First-principles data

H_i in a-Sn-Zn-O (Sn:Zn = 1:2), structure 5, 154 atoms per cell, EF = EC, μ = ½E(H₂) by DFT-HSE06 (remark: a learned potential made the glass; not checked against measurements) → defect formation energy at the lowest-energy site, q = +1 -1.04 eV, ΔEf(q = -1) at the lowest-energy site, with q = -1 limited to the hydride 0.46 eV